Calculated properties

Ca2Al3GaSe8 [Pm, monoclinic]
functional: vdW-DF-C09
directional harmonic mean hole mass ⟨1/m_h*⟩⁻¹: 0.606 mₑ

Sc3Ti5N8 [R-3m, rhombohedral], under uniaxial strain of +2% in the [1-100] direction, other dimensions fixed
functional: MACE-MPA-0 (machine-learned potential)
strain energy E_s: 5.563 meV per atom
σ_uniaxial (tensile > 0): 8.493 GPa

CsK2MnS4 [I-42m]
functional: LDA+U
remark: doubtful
average electron effective mass: 2.23 mₑ

KLaSn2O6 [P4/mmm, tetragonal]
functional: revTPSS
formation enthalpy: -2.18 eV per atom

PuCoC2 [Amm2, orthorhombic], ε_biax = +1.5% in the (001) plane
functional: DFT (LDA)
D(E) averaged from about 0.2 eV below to about 0.2 eV above E_F: 1.880 states/eV per atom
average Fermi velocity: 0.807 10⁵ m/s
spin polarization near the Fermi level: 85.22 %
maximum site-projected spin moment: 4.695 μB

nickel monoaluminide [R-3m, rhombohedral]
functional: LDA (VWN)
D(E) averaged from about 0.2 eV below to about 0.2 eV above E_F: 0.393 states/eV per atom
average Fermi velocity: 6.329 10⁵ m/s

In5P3Sb2 [Imm2], +3% biaxial strain in the (001) plane
functional: DFT-r2SCAN
strain energy E_s: 11.82 meV per atom
mean in-plane stress σ_∥ (positive = tensile): 2.112 GPa

Cd7STe6 [R3m, rhombohedral], ε_biax = -0.5% in the (0001) plane
functional: DFT-r2SCAN
strain energy E_s: 0.524 meV per atom
mean in-plane stress σ_∥ (positive = tensile): -0.370 GPa

LiSeAsS [Cm, monoclinic]
functional: DFT-PBEsol
volume per atom: 19.6 Å³ per atom

ZnAu [P4/mmm, tetragonal], lattice parameters set to TaAu values
functional: PET-OMat-S (machine-learned potential)
elastic tensor component C44: 3.98 GPa
Poisson's ratio (Hill): 0.455
polycrystalline longitudinal elastic wave velocity v_l: 2.562 km s⁻¹
polycrystalline transverse sound velocity: 0.740 km s⁻¹
Debye temperature derived from elastic moduli: 96.60 K

Pb3SnTi2O9 [P4/mmm, tetragonal], at a pressure of 1.5 GPa
functional: CHGNet 0.3.0 (machine-learned potential)
volume per atom: 13.0 Å³ per atom

Pt2In [P63/mmc, hexagonal], at a pressure of 5 GPa
functional: DFT-HSE06
calculated band gap E_g: 0.00 eV

Si3C4 [C2/m, monoclinic], [100], [010] shear strain component = +4.5%
functional: PET-OMat-S (machine-learned potential)
strain energy E_s: 11.34 meV per atom
shear stress component: 7.985 GPa

Al4ZrGeS10 [Amm2, orthorhombic], ε_biax = +0.5% in the (100) plane
functional: DFT-r2SCAN
directional harmonic mean hole mass ⟨1/m_h*⟩⁻¹: 0.554 mₑ
strain energy E_s: 0.385 meV per atom
mean in-plane stress σ_∥ (positive = tensile): 0.638 GPa

MgAs2O6 [P-31m, trigonal]
functional: DFT-r2SCAN
formation enthalpy: -1.82 eV per atom

RhIn3 [P42/mnm, tetragonal], at a pressure of 8 GPa
functional: DFT-r2SCAN
volume per atom: 20.6 Å³ per atom

Sr4Hf3O10 [I4/mmm, tetragonal], at a pressure of 5 GPa
functional: B3LYP
calculated band gap E_g: 5.65 eV

Zr6CuP2 [P-62m, hexagonal]
functional: PET-MAD-S 1.6 (machine-learned potential)
remark: without LO-TO splitting
highest-frequency Γ mode without LO–TO splitting: 299 cm⁻¹

Rb2AgNiF6 [Fm-3m, cubic]
functional: PBEsol+SOC
magnetic moment per atom: 0.10 μB per atom

SrAlB2O6 [R-3, rhombohedral], lattice parameters set to SrInB2O6 values
functional: DFT-r2SCAN
D(E) averaged from about 0.2 eV below to about 0.2 eV above E_F: 0.452 states/eV per atom

rock-salt yttrium mononitride [Fm-3m, cubic], ε_biax = -0.8% in the (110) plane
functional: DFT (LDA)
remark: without LO-TO splitting
highest-frequency Γ mode without LO–TO splitting: 223 cm⁻¹

barium aluminum tantalate [Fm-3m, cubic]
functional: vdW-DF3-opt1
average electron effective mass: 0.87 mₑ

YAgSe2 [C2/m]
functional: DFT-r2SCAN
remark: doubtful
average electron effective mass: 0.83 mₑ

Ca2HfNbSe6 [P4/mmm, tetragonal]
functional: DFT-r2SCAN
D(E) averaged from about 0.2 eV below to about 0.2 eV above E_F: 0.312 states/eV per atom

Ba2Bi2O7 [C2/m, monoclinic], ε_biax = -1.2% in the (010) plane
functional: DFT-PBEsol
average electron effective mass: 0.56 mₑ

TiZr2Cu [P4mm, tetragonal], lattice parameters set to TiMo2Cu values
functional: DFT-HSE06
D(E) averaged from about 0.2 eV below to about 0.2 eV above E_F: 0.824 states/eV per atom
average Fermi velocity: 4.329 10⁵ m/s

C2F6S [P21/m, monoclinic]
functional: HSE06+D3(BJ)
calculated minimum vertical band gap: 6.039 eV

C10H18Br2N4S2Sn [P-1, triclinic], under uniaxial strain of +2.4% in the [010] direction, other dimensions fixed
functional: rVV10
remark: doubtful: the cells may differ in a second way, such as a distortion that only some of them made, so their differences needn't come from the stated change
directional harmonic mean hole mass ⟨1/m_h*⟩⁻¹: 4.321 mₑ
strain energy E_s: 0.158 meV per atom

Ca2Cu2Cr2TeS5 [Pm]
functional: mBJ
maximum site-projected spin moment: 2.803 μB

ordered Ga0.5Al0.5Bi [Pmm2, orthorhombic], lattice parameters set to GaAlSb2 values
functional: SOGGA11
calculated band gap E_g: 0.00 eV

Ga5H9 [I4mm]
functional: G0W0+BSE
ground-state direct-exciton binding energy: 0.883 eV
first bright exciton energy E_X: 3.535 eV
optical reflectance for 589 nm light: 11.13 %
refractive index n (λ = 589 nm): 2.001

Ga3B3As4Bi2 [P3m1, trigonal], +4.5% uniaxial deformation along [11-20]
functional: DFT-PBEsol
strain energy E_s: 14.89 meV per atom
σ_uniaxial (tensile > 0): 5.095 GPa